| compound | system | functional | remark | result |
|---|---|---|---|---|
| Al$_2$O$_3$ layer on the (0001) surface of Al$_{0.25}$Ga$_{0.75}$N | Al atom (bonded to 2 O at 1.80 to 1.87 Å and 2 N at 1.88 to 1.90 Å; 1.9 Å from the defect's centre; 0.8 Å into the Al0.25Ga0.75N from the interface at the Ga face (0001) of Al0.25Ga0.75N) at an N vacancy (charge +1; 1.5 Å into the Al0.25Ga0.75N from the interface at the Ga face (0001) of Al0.25Ga0.75N) in a stack | HSE06 ΔSCF | atoms' shifts narrowly missed their lab check; one small model of the interface; the glass has partly ordered; includes a wider rearrangement of the stack; atoms move off their sites; the frozen core made Al's shifts 12% off in test molecules | core-level Al 2p binding-energy shift (relative to the same atom without the defect) 0.62 eV |
| corundum (Al$_2$O$_3$) | N in an interstitial position (N$_{\mathrm{i}}$), charge -1, atom: Al with 5 O at 1.86 to 2.04 Å and 1 N at 1.89 Å, 1.9 Å from the defect | r2SCAN ΔSCF | such values missed their lab check, which had only other elements | core-level Al 2p binding-energy shift (relative to the perfect crystal) -0.93 eV; initial-state part of the Al 2p shift (relative to the perfect crystal) -0.81 eV; final-state (screening) part of the Al 2p shift (relative to the perfect crystal) -0.12 eV |